Within r2SCAN on HSE06 geometries, F at the O position adjacent to La at the Hf position in ferroelectric orthorhombic HfO<sub>2</sub> (charge +1, spin 1/2, on the O site with 3 Hf at a mean 2.10 Å, about C1 symmetry, nucleus: O with 3 Hf at 2.03 to 2.14 Å, 4.54 Å from the atom with the most spin) (remark: a lower, rearranged state exists; the electron may be partly the host's own; in a test radical the isotropic part was over 25% off the all-electron value) is found to have a ¹⁷O A<sub>iso</sub> of -4.29 MHz and an electron–nuclear dipolar coupling constant T for ¹⁷O (A∥ = A<sub>iso</sub> + 2T) of -4.74 MHz.